Computed values

PBE0-D3(BJ) predicts that the gas-phase reaction AlF3(SMe2) → AlF3 + Me2S has an Al-S bond distance to the departing ligand in the reactant complex of 2.385 angstrom, a total WMBO to the leaving ligand of 0.50, a relaxed force constant of the breaking bond of 99 N/m, an atoms-in-molecules (AIM) charge on the leaving ligand in the reactant of 0.08 e and an unrelaxed electronic dissociation energy of 167 kJ/mol.